We ran HSE06+D3(BJ) on a Se vacancy near the interface of amorphous HfO2 on monolayer WSe2 (1.6 Å deep in single-layer WSe2 (interface 1), W-coordinated site, CN = 3) (remark: one site in one model; shallow levels aren't counted) and found that its charge state of lowest formation energy for EF at the WSe2 monolayer VBM is 0.00 e and its most stable charge state for EF at the CBM of single-layer WSe2 is -2 e.